First-principles data

Cs2SnF6 (P-3m1) by r²SCAN → bulk modulus B0 25 GPa
SrAg2GeS4(010) surface (I222, #23) by r²SCAN → E_surf 0.3 J/m2
Sr3Rh8B6 (Fmmm) by r²SCAN → theoretical density 8.04 g/cm³, formation energy ΔEcp relative to the most competing phases -2 meV per atom, E_coh 5.68 eV/atom, DOS at EF 0.27 per eV per atom
BiSb24As7S48 (Cm, #8) by HSE → calculated band-gap energy 1.8 eV
Ba3PtZn2 (Pnma, #62) by r²SCAN → theoretical density 5.83 g/cm³, formation energy ΔEcp relative to the most competing phases 46 meV per atom, E_coh 2.89 eV/atom, DOS at EF 0.83 per eV per atom
Hf6C (P-31m, #162) by r²SCAN → degree of elongation of the equilibrium particle shape 1.18, flatness of the crystal's equilibrium form 1, dominant facet family's share of the equilibrium crystal shape (ECS) area 41 %, Wulff-shape surface energy Σγ_hkl A_hkl/ΣA_hkl 1.99 J/m2, E_f of a 5 nm nanoparticle 0.036 eV/atom, ECS sphericity 0.95
Mn2Fe3Al3 (Cm, #8) by r²SCAN → rigidity modulus 62 GPa, modulus of elasticity 157 GPa
Zr2VAl3 (R-3m, #166) by r²SCAN → formation enthalpy -0.5 eV/atom
Hg2CdTe2S (Imm2, #44) by r2SCAN+rVV10 → bulk modulus B0 48 GPa
β-PrZnPO by r²SCAN → rigidity modulus 56 GPa, modulus of elasticity 141 GPa
CdZn3Se4 (P-43m, #215), Cl in an interstitial position (Cl_i) by r2SCAN, against HSE06's band edges → donor energy level below the bottom of the conduction band 0.79 eV, acceptor charge transition level referenced to the VBM 1.31 eV, ionisation energy of the defect's deepest level with respect to the closer band edge 0.79 eV
Hf15OsGe16 (Cm, #8) by GGA-PBEsol → cell volume per atom 18 Å3/atom
monoclinic Li2ZrO3 by the study of doping limits (r2SCAN, against HSE06's band edges) → EC − EF at the n-type doping limit 0.42 eV, p-type Fermi level limit above Ev 1.80 eV
Th3CoCd3 (Fd-3m), (111) surface by r²SCAN (remark: on the ThCd side of (111), next to Th) → DFT-r2SCAN energy of side-by-side H2 dissociation products -1.40 eV
AcHgBi2 (P4/nmm, #129) by GGA-PBEsol → theoretical density 11.67 g/cm³, formation energy ΔEcp relative to the most competing phases 7 meV per atom, DOS at EF 0.50 per eV per atom
BaSn3O4 (P-62c, #190) by HSE → HSE06 Fermi surface complexity factor for electrons 1, minimum eigenvalue of the electron effective mass tensor at the HSE06 level 0.50 m₀, maximum eigenvalue of the electron effective mass tensor at the HSE06 level 1.06 m₀, min[E_CB2(k) − E_CB1(k)] for k near the CBM (HSE06) 0.09 eV, assured electron complexity factor (HSE06) 1, assured electron DOS mass mde calculated with the HSE06 hybrid functional 0.59 m₀
KLiO (Cmce, #64) by PBE0 → formation enthalpy -1.4 eV/atom
ScTiN2 (R-3m, #166), neutral missing N atom (V_N) by r²SCAN → ΔM_tot per vacancy 0.00 μB
ScAg3Zn8 (P3m1, #156) by r²SCAN → calculated band-gap energy 0.0 eV
CaAg2 (Imma, #74) by r²SCAN → theoretical density 6.15 g/cm³, formation energy ΔEcp relative to the most competing phases -27 meV per atom, E_coh 2.89 eV/atom, DOS at EF 0.35 per eV per atom
DyAgTe2 (P-421m, #113) by r2SCAN+rVV10 (remark: 4f moments left out) → total magnetic moment per atom 0.0 Bohr magnetons per atom
D022 NbPd3 (I4/mmm) by GGA-PBEsol → theoretical density 11.43 g/cm³, formation energy ΔEcp relative to the most competing phases -50 meV per atom, DOS at EF 0.47 per eV per atom
rutile TiO2, neutral missing O atom (V_O), O-rich by r²SCAN → ΔEf 5.0 eV
La6Ir3Pd(20-1) surface (P21/m, #11) by r²SCAN → work function φ 2.9 eV